First-principles data

a (0001)-oriented η-TiNi₃ surface (film 14.6 angstroms in thickness) was studied in PBE (remark: doubtful), where its density of electronic states g(E) within roughly 0.2 eV on either side of the Fermi level equals 0.373 states/eV per atom. Within PET-OMat-S (machine-learned potential), Pt₄Bi₇Sb (platinum bismuth antimonide) (R3) is found to have a ΔEf of -0.22 eV/atom. Within PBE+D3(BJ), a (110)-oriented chalcopyrite AgInSe₂ surface (film 4.4 angstroms in thickness) is found to have a computed Eg^dir of 1.938 eV. As measured, bulk AgInSe2 (chalcopyrite, I-42d) has a band gap of 1.24 eV. YScInN₃ (yttrium scandium indium nitride) (I4mm) was studied in PBE, where its lattice parameter a equals 3.344 Å and its c equals 14.17 Å. Within r2SCAN, LuScSi2O7 (C2) is found to have a lattice parameter a of 6.642 Å, a lattice parameter b of 8.641 Å and a c of 4.694 Å. MoTa₃O₈ (molybdenum tantalum oxide) (Cm) was studied in PBE, where its computed bandgap equals 0.00 eV. A neutral Ti vacancy (site 2 of 2) in ordered Zr₀.₅Ti₀.₅N (C2/m) (24-atom cell, chemical potentials of the pure elements) was studied in PBEsol, where its formation energy equals 3.45 eV. A neutral Hg interstitial in ordered Cd₀.₂₅Hg₀.₇₅I₀.₇₅Br₁.₂₅ (Pmm2) (24-atom supercell) was studied in HSE06@PBE, where its computed maximum gap around the Fermi energy equals 2.040 eV and its computed electronic gap between occupied and empty levels equals 2.040 eV.